Computed values

YSc2Ir3 in P4/mmm / r2SCAN meta-GGA / calculated Eg (with SOC) 0.00 eV
MgFe2Pt9 in P4/mmm / r2SCAN meta-GGA / calculated Eg (with SOC) 0.00 eV
Rb4MnPu3S8 in R-3m / r2SCAN+rVV10 / calculated Eg (with SOC) 0.00 eV
PuNiIr in Imma / r2SCAN meta-GGA / calculated Eg (with SOC) 0.00 eV
ZrCo4Sn in F-43m / r2SCAN meta-GGA / calculated Eg (with SOC) 0.00 eV
La3InTe2 in Immm / HSE06 hybrid DFT / calculated Eg (with SOC) 0.00 eV
La4RuIr in C2/c / r2SCAN meta-GGA / calculated Eg (with SOC) 0.00 eV
NbVW6 in P4/mmm / r2SCAN meta-GGA / calculated Eg (with SOC) 0.00 eV
Mg6PdSn in P4/mmm / r2SCAN meta-GGA / calculated Eg (with SOC) 0.00 eV
HgMn5Cl12 in C2/m / HSE06 hybrid DFT / calculated Eg (with SOC) 3.71 eV
Ag4Au5Ge in P4/mmm / r2SCAN meta-GGA / calculated Eg (with SOC) 0.00 eV
TlPdTeO6 in P-31c / HSE06 hybrid DFT / calculated Eg (with SOC) 0.00 eV
EuIrGe3 in I4mm / r2SCAN meta-GGA / calculated Eg (with SOC) 0.00 eV
Rb6Au2OF in R-3m / r2SCAN+rVV10 / calculated Eg (with SOC) 0.00 eV
VW5Mo2 in I4/mmm / r2SCAN meta-GGA / calculated Eg (with SOC) 0.00 eV
Rb3PtP2 in C2/c / r2SCAN+rVV10 / calculated Eg (with SOC) 0.00 eV
Hf3Mn8Al in Cm / r2SCAN meta-GGA / calculated Eg (with SOC) 0.00 eV
SnSbSe4 in C2/m / r2SCAN+rVV10 / calculated Eg (with SOC) 0.00 eV
BaAu2InS4 in I222 / r2SCAN+rVV10 / calculated Eg (with SOC) 0.00 eV
CrPd5Sb in P4/mmm / r2SCAN meta-GGA / calculated Eg (with SOC) 0.00 eV
RaFe2CmO5 in P4/mmm / r2SCAN+U / calculated Eg (with SOC) 0.00 eV
Ti2VSn in P4/mmm / r2SCAN meta-GGA / calculated Eg (with SOC) 0.00 eV
Sc6Ge2TeS3 in C2/m / HSE06 hybrid DFT / calculated Eg (with SOC) 0.00 eV
V3PdPt12 in P4/mmm / r2SCAN meta-GGA / calculated Eg (with SOC) 0.00 eV